{"compound": "AlHBr4", "space_group": "C2/c", "method": "r2SCAN+rVV10", "exfoliation energy normalised by in-plane area [meV Å⁻²]": 5.7, "per-atom exfoliation energy [meV atom⁻¹]": 18, "E_exf (lower-energy stacking) [meV Å⁻²]": 13.4, "monolayer E_vac − E_VBM [eV]": 7.28, "monolayer electron affinity χ [eV]": 2.89}
{"compound": "Ca4O3(OH)2", "space_group": "P-3m1", "method": "r2SCAN+rVV10", "atomic volume [Å³ per atom]": 12.1}
{"compound": "MgIrPdSn", "space_group": "F-43m", "system": "(100)-oriented surface, terminated by a half layer of MgSn over IrPd", "method": "r²SCAN", "surface energy σ [J/m^2]": 1.51}
{"compound": "AgAuTeSe3", "space_group": "P21/m", "system": "S incorporated on the Se sublattice, 2e site at (0.4, 0.25, 0.35), most favorable growth conditions for the defect", "method": "r2SCAN+rVV10 with HSE06 band edges", "defect formation energy at mid-gap [eV]": 0.14}
{"compound": "wurtzite zinc monoxide", "system": "Si incorporated on the Zn sublattice paired with N incorporated on the O sublattice", "method": "HSE", "remark": "shallow levels aren't counted", "most favorable charge state for all EF from VBM to CBM [e]": 1}
{"compound": "dicopper oxide (Cu2O)", "space_group": "Pn-3m", "system": "N incorporated on the O sublattice paired with Cl incorporated on the O sublattice", "method": "HSE", "remark": "Cl_O–N_O(-1) has rearranged away from the named sites; Cl_O–N_O can rearrange into a lower defect; the host may rearrange around Cl_O(-1)", "Eb (n-type limit, EF = Ec, isolated defects minus complex) [eV]": -0.20}
{"compound": "FeSi64", "space_group": "P-43m", "system": "(110)-oriented surface, terminated by 16 Si over FeSi16, from the bulk band edges", "method": "HSE", "electron affinity χ [eV]": 4.44}
{"compound": "BP0.238As0.762O4", "space_group": "I-4", "system": "random alloy", "method": "r²SCAN", "energy of mixing [meV atom⁻¹]": 2.0, "symmetric Margules parameter W [eV per shared site]": 0.065, "density ρ [g cm⁻³]": 3.44, "volume expansion relative to Vegard's rule [%]": 0.0}